According to r2SCAN meta-GGA, a two-dimensional (2D) nanosheet of AsSbSe2Te (remark: doubtful) has an electron affinity χ of 4.69 eV.
At the DFT (PBE) level, NiAgCu2Al2 in #99 (2 + 2 superlattice) shows a formation energy of -0.23 eV atom⁻¹.
At the WC level, Ba3SrSb2 in #71 shows a D(E) averaged from about 0.4 eV below to about 0.4 eV above EF of 0.535 states/eV per atom.
At the r2SCAN meta-GGA level, WMoN2 in #194 shows a calculated energy gap of 0.00 eV.
According to r2SCAN meta-GGA, RuPtIr2Co2 in #6 (1 + 1 superlattice) has a calculated energy gap of 0.00 eV.
At the DFT-LDA level, Zn2SeS in #8 shows a formation energy of -0.80 eV atom⁻¹.
According to DFT (PBEsol), Sc2AlInN4 in #51 (2 + 2 superlattice) has a density of 5.429 g/cm^3, an average distance from each atom to its closest neighbor of 2.116 Å, a unit-cell parameter a of 4.486 Å, a unit-cell parameter b of 4.481 Å, a c of 8.757 Å and a mean In–neighbor distance (6 nearest neighbors) of 2.243 Å.
At the DFT (PBEsol) level, BaSrHfZrO6 in #216 (1 + 1 superlattice) (remark: doubtful) shows a directional harmonic mean hole mass ⟨1/mh*⟩⁻¹ of 1.192 m_0.